DFT results

BaFeN3 (space group Cmcm) was studied in r2SCAN + SOC, where its Fe orbital magnetic moment (spin quantization axis along b) equals 0.023 μB and its μ_orb of Fe (spins ∥ a) equals 0.017 μB.
AgMnSe2 (space group P-3m1) was studied in r2SCAN + SOC, where its local orbital moment on Mn with [0.02 0.01 1] as the spin quantisation axis equals 0.019 μB, its local orbital moment on Se with [0.02 0.01 1] as the spin quantisation axis equals 0.014 μB, its Mn orbital magnetic moment (spin quantization axis along b) equals 0.018 μB and its Se orbital magnetic moment (spin quantization axis along b) equals 0.016 μB.